Calculated properties

Q: What does ωB97X-D3(BJ) give for gaseous InH2(OH)⁻ (doublet, anion of: dihydrido(hydroxo)indium)?
A: The zero-point energy is 0.612 eV, the lowest normal-mode frequency (harmonic) is 186 1/cm and the highest ν$_{harm}$ is 3888 1/cm.

Q: What does RPBE ΔSCF on r2SCAN+rVV10 geometries give for an Al atom (bonded to 3 C, and to N of the surface) of intact adsorbed AlEt3 on clean TiN(100) (coverage = 0.86/nm2) (remark: not checked against measurements; the hole is probably overscreened in this small cell)?
A: The core-level Al 2p3/2 binding-energy shift (relative to Al bonded to 3 C in gaseous AlEt3, after adding the adsorbate-free surface's work function) is -2.86 eV.

Q: What does LC-ωPBE + transition-state theory with a kT/h prefactor give for a Si dangling bond (backed by three O) near the interface of nitrided SiO2 on Si0.75Ge0.25(110) strained to Si (6.1 Å into the amorphous SiO2 from interface 1, total charge 0, reaction: Si• + H2 → Si-H + H) (remark: one path at one site in one model; the same calculation in HSE06 missed its lab check)?
A: The log10 of the ZPE-corrected forward rate constant in s⁻¹ at 125 °C is 7.8, the log10 of the ZPE-corrected forward rate constant in s⁻¹ at 400 °C is 10.1, the log10(k$_{rev}$/s⁻¹) with zero-point energy correction at 125 °C is 10.6 and the log10(k$_{rev}$/s⁻¹) with zero-point energy correction at 400 °C is 11.8.

Q: What does harmonic transition-state theory on optB88-vdW//rev-vdW-DF2 give for the Al(C$_2$H$_5$)$_3$* fragmentation step giving Al(C$_2$H$_5$)$_2$* + C$_2$H$_5$* on a θ-CuAl$_2$(001) slab terminated by Al (remark: the same calculation in rev-vdW-DF2 missed its lab check on barriers; the saddle has no imaginary mode on a rigid slab)?
A: The log10(k$_1$/s⁻¹), forward step, T = 200 °C is 9.1, the log10(k$_1$/s⁻¹), forward step, T = 300 °C is 9.5, the log10(k$_1$/s⁻¹), forward step, T = 400 °C is 9.8, the common logarithm of the rate constant of the back reaction in s⁻¹ per site, at 300 °C and unit coverages is 8.5 and the log₁₀ of the surface reaction probability per collision from the gas phase at 300 °C is 0.0.

Task: estimate the HSE06 result for the Cu$_{\mathrm{Ga}}$ defect in wurtzite GaN in P6$_3$mc, no. 186 (charge -1, spin 1/2, about Cs symmetry, nucleus: N with 3 Ga at 1.90 to 1.92 Å and 1 Cu at 2.04 Å, 2.04 Å from the atom with the most spin, mean of 2 alike).
Answer: site-projected net spin of p character (PAW sphere) 0.023 electrons

Task: estimate the DD-PBE0 on HSE06 geometries result for the C$_{\mathrm{O}}$ defect in alpha-quartz SiO$_2$ (charge +1, spin 1/2, about C1 symmetry, nucleus: Si with 3 O at 1.61 to 1.64 Å and 1 C at 1.85 Å, 1.85 Å from the atom with the most spin) (remark: this charge is never the stable one; the isotropic part lacks core polarization).
Answer: Si-29 contact hyperfine constant 39.4 MHz and ²⁹Si anisotropic hyperfine parameter b (with A∥ = a + 2b) -2.78 MHz

Task: estimate the r2SCAN-D4/SMD//B3LYP-D4 with 12 explicit outer waters result for the displacement of one H$_2$O from [Co(H$_2$O)$_6$]²⁺(aq) by HO$_2$⁻(aq) to form [Co(HO$_2$)(H$_2$O)$_5$]⁺(aq) (ligand, in any protonation state: peroxide) (remark: the same calculation in ωB97M-V/SMD missed its lab check; the method's mean absolute error on like measurements is 1.9 log units).
Answer: binding constant expressed as log10 K at 25 °C 6.7

Q: What does ωB97M-V//ωB97X-D3(BJ) give for gaseous RuO(OH) (name: hydroxooxoruthenium) (remark: a ground state's spin is unsure)?
A: The ΔE$_{relax}$ (cation, neutral geometry → cation geometry) is -0.14 eV and the anion relaxation energy (E$_{relaxed}$ − E$_{neutral}$ geometry) is -0.10 eV.

Task: estimate the r²SCAN result for the Li$_{\mathrm{Zn}}$-Mg$_{\mathrm{Zn}}$ associate in wurtzite ZnO in P6$_3$mc, no. 186 (charge state -1) (remark: such values missed their lab check, which had only other elements).
Answer: initial-state chemical shift of the Zn 2p binding energy with respect to the defect-free host, averaged over 2 atoms located 2.7 Å from the center of the defect -0.53 eV, initial-state chemical shift of the Zn 2p binding energy with respect to the defect-free host, averaged over 2 atoms located 2.8 Å from the center of the defect -0.49 eV, Zn 2p initial-state CLS (binding-energy scale, perfect-crystal reference) of one atom at a distance of 3.9 Å from the defect centre -0.47 eV and initial-state chemical shift of the Zn 2p binding energy with respect to the defect-free host, averaged over 2 atoms located 4.6 Å from the center of the defect -0.48 eV

Q: What does scalar-relativistic r2SCAN give for an isolated pair of neutral Co and La atoms (lowest electronic state found)?
A: The HOMO energy at 0.7 Å is -2.06 eV, the HOMO energy at 0.8 Å is -2.74 eV, the HOMO energy at 0.9 Å is -3.13 eV, the HOMO energy at 1 Å is -3.34 eV, the HOMO energy at 1.1 Å is -3.34 eV and the HOMO energy at 1.2 Å is -3.29 eV.

Task: estimate the transition-state theory on r2SCAN+rVV10 result for the etch step (*Si)SiH2F + H2O(g) → *SiH + SiH2F(OH)(g) (H2O breaking the last Si-Si back bond) on hydrogen-terminated silicon (111) with one Si-H bond per top-layer atom (supercell cross-section 1.15 nm²) (remark: this method missed its lab check on barriers).
Answer: log₁₀ of the barrier-crossing rate (s⁻¹ per free site) from the gas phase at 25 °C and 1 Torr -13.5, log₁₀ of the barrier-crossing rate (s⁻¹ per free site) from the gas phase at 250 °C and 1 Torr -6.8, log₁₀ of the barrier-crossing rate (s⁻¹ per free site) from the gas phase at 600 °C and 1 Torr -3.2, log10 of the forward rate constant (s⁻¹) at 25 °C, starting from the adsorbed reactant -7.5 and log10 of the forward rate constant (s⁻¹) at 250 °C, starting from the adsorbed reactant 0.3

Task: estimate the PBEsol on r2SCAN+rVV10 geometries result for the perovskite compound BaTiO$_3$ ((111) film at +2% biaxial strain, space group Cm, pseudocubic axes a ≤ b ≤ c) (remark: not checked against measurements).
Answer: ⟨Z*$_{aa}$⟩ of Ba 2.78 e, average Born dynamical charge of Ba along b 2.80 e, average c-axis Born charge of barium 2.79 e, ⟨Z*$_{aa}$⟩ of Ti 5.83 e, average Born dynamical charge of Ti along b 5.72 e and average c-axis Born charge of titanium 5.71 e

Task: estimate the ωB97M(2)//PBE0-D3(BJ) result for the gas-phase reaction vtms → SiH(CH3)3 + C2H2 (vtms: vinyltrimethylsilane, SiC5H12) (remark: the same calculation in ωB97M-V missed its lab check on main-group barriers).
Answer: ΔH‡ at 298 K for one step 378.6 kJ mol⁻¹

Task: estimate the ωB97M-V//ωB97X-D3(BJ) result for gaseous Ti(NH2)3⁻ (singlet, anion of: triamidotitanium) (remark: a ground state's spin is unsure; spin-contaminated; more diffuse functions might bind the anion more; the ion is at best metastable).
Answer: electronic energy of the triplet state with respect to the singlet state 0.01 eV

Task: estimate the PBEsol + Landauer transport result for the (21$\bar{3}$1) twin in hcp Ru with Ta atoms at the boundary (occupying Ru lattice sites, 1.07 solutes per nm²) (remark: the same calculation in r2SCAN missed its lab check on pure metals' clean boundaries; may not be converged).
Answer: increase in resistance-area product over the clean boundary 0.031 fΩ m², specific resistance (resistance × area) 0.798 fΩ m², average electron reflection coefficient 54.6 % and area-normalized Landauer conductance 0.6850 ×10¹⁵ S/m²

Task: estimate the transition-state theory on ωB97M-V//r2SCAN+rVV10 result for the etch step (*Si)2(*SiF)GeF + HF(g) → (*Si)2GeF2 + *SiHF (HF breaking the Ge-Si dimer bond) on F-terminated Si$_{0.5}$Ge$_{0.5}$(100)-(2×1) surface with one F per dimer atom (Ge site with initial d(Ge–F) = 1.74 Å and d(Ge–Si) = 2.40, 2.41, 2.46 Å, 1.22 nm² supercell) (remark: r2SCAN+rVV10 missed its lab check on barriers; one random arrangement of the alloy).
Answer: log10 r (r in s⁻¹ per free site) from the gas phase at 1 Torr, 25 °C -18.4, log10 r (r in s⁻¹ per free site) from the gas phase at 1 Torr, 250 °C -9.2, log10 r (r in s⁻¹ per free site) from the gas phase at 1 Torr, 600 °C -4.2, base-10 logarithm of the forward rate constant in s⁻¹ at 25 °C, with the adsorbed state as the initial state -14.9, base-10 logarithm of the forward rate constant in s⁻¹ at 250 °C, with the adsorbed state as the initial state -2.9 and base-10 logarithm of the forward rate constant in s⁻¹ at 600 °C, with the adsorbed state as the initial state 3.4

Task: estimate the r2SCAN+rVV10 result for the reaction Si-H + H2S → Si-SH + H2 of one molecule with one Si-H bond in hydrogenated amorphous silicon carbonitride (SiCN:H) with 39% H (modelled as Si36N22C28H54) (at one 1.49 Å bond picked as typical, with the attacked Si bonded to H at 1.49, N at 1.73, N at 1.78 and C at 1.95 Å, and the leaving H to 1 Si, in the product) (remark: the glass is a bond-switching model).
Answer: Si(attacked)–S(molecule) distance 2.11 Å

Q: What does LDA give for polar orthorhombic (Pca21) ZrO2 with Ga on 6.25% of the cation sites and compensating vacancies on 1.56% of the O sites (stress-free, one quasi-random Zr30Ga2O63 cell, single domain, axis 1 the long one and 3 along the polarization as counted from fluorite) (remark: not checked against measurements)?
A: The elastic constant C$_{44}$ is 68 GPa, the elastic constant C$_{55}$ is 63 GPa and the elastic constant C$_{66}$ is 103 GPa.

Task: estimate the r²SCAN result for fluorine interstitial defect in amorphous In-Ga-Zn oxide of metal composition In:Ga:Zn = 10:1:1 (site of a threefold-coordinated fluoride anion at charge -1, F bound to Zn at 2.05 Å and In at 2.33 and 2.35 Å, E$_F$ at the bottom of the conduction band, with respect to ½F$_2$) (remark: a learned potential made the glass; not checked against measurements; one site in one model).
Answer: ΔE$_f$ (charge -1) -2.68 eV

Q: What does HSE06-D3(BJ)//r2SCAN+rVV10 give for the etch step *GaBr2 + HBr(g) → *GaBr2-Br + H (on 1 Br) (HBr splitting its H-Br bond; once the site has reacted with 2 HBr) on unpassivated surface of amorphous InGaZnO$_4$ (at a site with one Ga that starts bonded to O at 1.86, O at 1.96, O at 2.01, O at 2.03 and Br at 2.36 Å, 1.16 nm² cell) (remark: one patch of a glass that a learned potential made; the reference surface relaxed to a lower form; the site starts with other ligands than the equation's)?
A: The theoretical gap between the highest occupied and lowest unoccupied levels of the thin slab before reaction, including surface states is 2.82 eV, the E$_{HOMO}$ (slab, before reaction, vs. vacuum) is -7.64 eV, the slab conduction band minimum (CBM) including surface states, relative to vacuum, before reaction is -4.82 eV and the theoretical gap between the highest occupied and lowest unoccupied levels of the thin slab with adsorbed products, including surface states is 2.61 eV.

Q: What does r2SCAN+rVV10 give for ZrO$_2$:C (12.5 cat%) in the monoclinic P21/c phase (fully relaxed, single Zr$_{28}$C$_4$O$_{64}$ SQS) (remark: not checked against measurements)?
A: The mean optical dielectric constant is 4.50.

Task: estimate the r2SCAN+rVV10 result for one H2O molecule in amorphous-phase ZrO$_2$ (min.-energy site, 1 cell, d(center–nearest atom) = 2.34 Å in pristine glass, min. contact d(H···O) = 1.57 Å) (remark: not checked against measurements; a learned potential made the glass; for the intact gas, which may also react with the glass).
Answer: incorporation energy relative to the isolated gas species (negative if bound) -0.98 eV and zero-point energy (ZPE) contribution to the energy of solution 0.11 eV

Q: What does r2SCAN+rVV10 give for an adatom of S on free-standing monolayer WS2 (2H) under 2% biaxial tension (remark: not checked against measurements)?
A: The E$_f$ (q = 0) vs. α-S is 1.18 eV, the formation energy of the neutral defect under W-rich conditions is 2.43 eV and the formation energy of the neutral defect under S-rich conditions is 1.18 eV.

Task: estimate the r2SCAN + Boltzmann transport result for bcc Mo(110) roughened by a two-layer-high mound of about one monolayer of its own atoms (surface cell area 112 Å²) (remark: this method missed its lab check).
Answer: diffuse scattering fraction 1 - p (0 for specular scattering) 0.768, resistivity increase due to surface scattering times film thickness, per surface, for thick films, averaged over the direction of current flow 8.09 μΩ cm nm, excess resistivity × film thickness per surface, thick-film limit, for current flow along [001] 9.43 μΩ cm nm and excess resistivity × film thickness per surface, thick-film limit, for current flow along [1$\bar{1}$0] 6.75 μΩ cm nm

Task: estimate the ωB97X-D3(BJ) result for gaseous Ir(SiH3)(CO)2 (name: dicarbonyl(silyl)iridium).
Answer: Ir–Si separation 2.297 Å, distance from central Ir to ligand C 1.904 Å, C–Ir–C angle 153 degrees and C–Ir–Si valence angle 87 degrees

Q: What does rev-vdW-DF2 give for MoOBr2 adsorbed on Si-terminated Mo5Si3(110)?
A: The shortest Mo–Si bond length between adsorbate and surface is 2.44 Å, the shortest bond between an Mo atom of the adsorbate and an Mo atom of the surface is 2.83 Å, the shortest Br–Mo bond length between adsorbate and surface is 2.64 Å, the shortest O–Si bond length between adsorbate and surface is 1.68 Å, the longest intra-adsorbate Mo-Br bond length is 2.83 Å and the Mo–O bond length in the adsorbate is 1.97 Å.

Q: What does harmonic transition-state theory on optB88-vdW//rev-vdW-DF2 give for the reaction SiClI* → SiCl* + I* on Si-terminated Mo3Si(110) (remark: the same calculation in rev-vdW-DF2 missed its lab check on barriers)?
A: The log10(k$_1$/s⁻¹), forward step, T = 200 °C is 11.1, the log10(k$_1$/s⁻¹), forward step, T = 300 °C is 11.4, the log10(k$_1$/s⁻¹), forward step, T = 400 °C is 11.6 and the common logarithm of the rate constant of the back reaction in s⁻¹ per site, at 300 °C and unit coverages is 10.4.

Q: What does r2SCAN-D4//PBE0-D3(BJ) give for the gas-phase reaction CH3CH2NHCH3 → CH3NH2 + C2H4 (remark: not checked against measurements)?
A: The enthalpy change for the reaction at 298 K is 85.8 kJ mol⁻¹.

Task: estimate the DD-PBE0 on HSE06 geometries result for the Sn$_{\mathrm{Hf}}$ defect in monoclinic HfO$_2$ in P2$_1$/c, no. 14 (charge -1, spin 1/2, about C1 symmetry, nucleus: O with 3 Hf at 2.11 to 2.18 Å, 2.51 Å from the atom with the most spin) (remark: this charge is never the stable one).
Answer: ¹⁷O hyperfine coupling (A$_{xx}$ + A$_{yy}$ + A$_{zz}$)/3 -35.8 MHz, ¹⁷O anisotropic hfi parameter (A∥ − a)/2 -6.38 MHz, ¹⁷O quadrupole coupling constant 1.12 MHz and atomic spin population (Voronoi partitioning) 0.051 electrons

Q: What does PBEsol + harmonic transition-state theory on rescaled r2SCAN geometries and vibrations give for O interstitial migration in cubic CoSi in P2$_1$3, no. 198 (O$_2$ pressure of 1 bar, dilute limit assumed, compound phases excluded) (remark: not checked against measurements)?
A: The log₁₀ of the permeability Φ (atoms m⁻¹ s⁻¹) at 100 °C is -11.4, the log₁₀ of the permeability Φ (atoms m⁻¹ s⁻¹) at 400 °C is 1.5 and the log₁₀ of the permeability Φ (atoms m⁻¹ s⁻¹) at 800 °C is 7.5.

Task: estimate the r2SCAN + spin-orbit coupling + Boltzmann transport result for FeB-type HfSi in Pnma (remark: the same calculation in r2SCAN missed its lab check).
Answer: a-axis phonon-limited resistivity at 373 K 31.7 uOhm cm, ρ$_b$(373 K), phonon-limited 28.2 uOhm cm, electron-phonon resistivity at 373 K along [001] 36.8 uOhm cm and orientationally averaged phonon-limited resistivity at 373 K 31.8 uOhm cm

Q: What does PBEsol on r2SCAN geometries give for Co diffusing by the vacancy mechanism in hexagonal MoP in P$\bar{6}$m2, no. 187 (P-site substitutional–vacancy pair, vacancy also on the P site) (remark: the same calculation in r2SCAN missed its lab check; an upper bound)?
A: The diffusion activation energy at constant vacancy concentration is 1.82 eV.